Simulation summary

Formula; Symmetry; Case; Functional; Result
Ti3Rh2In3; #189; neutral antisite Rh on the Ti sublattice, 24-atom cell; optPBE-vdW; density of states within about 0.4 eV of the Fermi level 0.736 states/eV per atom
YSc5S6; #12; neutral N interstitial defect, 36-atom cell; GGA-PBEsol; density of states within about 0.4 eV of the Fermi level 0.460 states/eV per atom
SrMg6In6; #12; neutral antisite In on the Mg sublattice (site 2 of 2), 26-atom cell; HSE; density of states within about 0.4 eV of the Fermi level 0.326 states/eV per atom
MgAu6Ag; #187; -; BEEF-vdW; density of states within about 0.4 eV of the Fermi level 0.294 states/eV per atom
TaSn3S8; P-3m1; -; HSE06+D3(BJ); density of states within about 0.4 eV of the Fermi level 0.132 states/eV per atom
V3Ru5; #55; Hf dopant on a vanadium site (8-fold site), 1 in 12; GGA-PBEsol; density of states within about 0.4 eV of the Fermi level 0.631 states/eV per atom
LaYGa2; #123; Hg dopant on a Ga site, 1 in 16; GGA-PBEsol; density of states within about 0.4 eV of the Fermi level 0.609 states/eV per atom
ZrNi4Cu; #216; -; r²SCAN+rVV10; density of states within about 0.4 eV of the Fermi level 0.647 states/eV per atom
HfCu2; #191; Ag dopant on a Cu site, 1 in 24; GGA-PBEsol; density of states within about 0.4 eV of the Fermi level 0.534 states/eV per atom
Fe3Al4; #12; Au dopant on a Fe site (next to 8 Al and 4 Fe), 5.56% Au; GGA-PBEsol; "density of states within about 0.4 eV of the Fermi level 0.603 states/eV per atom; spin polarisation near the Fermi level -32.90 %; net spin moment of the cell 27.27 μB; largest spin moment on one atom 1.865 μB"
ScRhPt2; #123; Mg dopant on a Sc site, 1 in 8; SOGGA11; density of states within about 0.4 eV of the Fermi level 0.836 states/eV per atom
MgLa12In3; #123; neutral La vacancy defect (site 1 of 5), 32-atom cell; GGA-PBEsol; density of states within about 0.4 eV of the Fermi level 1.247 states/eV per atom
IrB; #194; Al dopant on a B site, 1 in 16; r²SCAN; density of states within about 0.4 eV of the Fermi level 0.151 states/eV per atom
BaAu3Si; P21/m; Sn substituting for Si, 1 in 6; HSE; density of states within about 0.4 eV of the Fermi level 0.314 states/eV per atom
ZnWF6; #148; Fe dopant on a W site, 1 in 4; GGA-PBEsol; "density of states within about 0.4 eV of the Fermi level 0.480 states/eV per atom; spin polarisation near the Fermi level 48.14 %; net spin moment of the cell 9.357 μB; largest spin moment on one atom 3.921 μB"
ZrCoZnIn; F-43m; -; r²SCAN+rVV10; density of states within about 0.4 eV of the Fermi level 0.442 states/eV per atom
La2Ag3Cu2; #12; Pb dopant on an Ag site (11-fold site), 1 in 12; HSE; density of states within about 0.4 eV of the Fermi level 0.477 states/eV per atom
Pt2AgSe4; #141; S dopant on a Se site, 1 in 16; HISS; density of states within about 0.4 eV of the Fermi level 0.412 states/eV per atom
Ti4AgAl5; #123; neutral Al vacancy defect (site 1 of 3), 40-atom cell; GGA-PBEsol; density of states within about 0.4 eV of the Fermi level 0.739 states/eV per atom
MoCuAl4; #123; Co dopant on a Cu site, 1 in 4; WC; density of states within about 0.4 eV of the Fermi level 0.554 states/eV per atom
Ta4Nb3; #191; -; rev-vdW-DF2; density of states within about 0.4 eV of the Fermi level 1.006 states/eV per atom
ZnGeH6; #148; Li dopant on a Zn site, 1 in 4; MS-B86bl; density of states within about 0.4 eV of the Fermi level 0.104 states/eV per atom
Ir2PtCo3; #123; -; rVV10; "density of states within about 0.4 eV of the Fermi level 1.333 states/eV per atom; spin polarisation near the Fermi level -9.60 %; largest spin moment on one atom 1.271 μB"
Ti2NbIn; #225; Zn dopant on an In site, 1 in 8; r²SCAN+SOC; density of states within about 0.4 eV of the Fermi level 0.946 states/eV per atom
MoReS2Te2; P3m1; Nb substituting for Re (site 1 of 2), 1 in 6; rVV10; density of states within about 0.4 eV of the Fermi level 0.449 states/eV per atom
Sc2SbTe; #166; neutral Sc vacancy defect, 28-atom cell; HSE; density of states within about 0.4 eV of the Fermi level 0.330 states/eV per atom
Sc2Ir5B4; #69; neutral Ir vacancy defect (site 2 of 3), 33-atom cell; HSE; density of states within about 0.4 eV of the Fermi level 0.268 states/eV per atom
YScAsSe; #160; neutral Se vacancy defect, 52-atom cell; LDA; density of states within about 0.4 eV of the Fermi level 0.507 states/eV per atom
TaWMoSe6; #8; -; HSE12; density of states within about 0.4 eV of the Fermi level 0.228 states/eV per atom
SrPd4Si; #51; neutral Sr vacancy defect, 24-atom cell; HSE; density of states within about 0.4 eV of the Fermi level 0.288 states/eV per atom
Y5Co2Cu; #69; neutral antisite Cu on the Co sublattice, 32-atom cell; HSE03; density of states within about 0.4 eV of the Fermi level 0.885 states/eV per atom
Au2AgSn; P4/mmm; neutral Au vacancy, 32-atom cell; LDA (VWN); density of states within about 0.4 eV of the Fermi level 0.318 states/eV per atom